Computed values

La2AuSi3 (P-6m2) by MS1 => formation energy from the elements -0.73 eV atom⁻¹
V2Se5 (P2_1/m) by r2SCAN+D3(BJ) => formation energy from the elements -0.49 eV atom⁻¹
Ba2SrZr3O9 (P6_3/mmc) by r2SCAN => formation energy from the elements -3.51 eV atom⁻¹
YNb2B6 (P6/mmm) by r2SCAN => formation energy from the elements -0.74 eV atom⁻¹
TiCr5 (C2/m) by r2SCAN => formation energy from the elements 0.24 eV atom⁻¹
Ti2NiGa (P4/mmm) by MACE-MPA-0 (machine-learned potential) => formation energy from the elements -0.40 eV atom⁻¹
CsKAuAs (Ama2) by r2SCAN+SOC => formation energy from the elements -0.60 eV atom⁻¹
TaV5Se4 (Cmmm) by vdW-DF-C09 (remark: doubtful: it includes the strain energy of another functional's geometry) => formation energy from the elements -0.51 eV atom⁻¹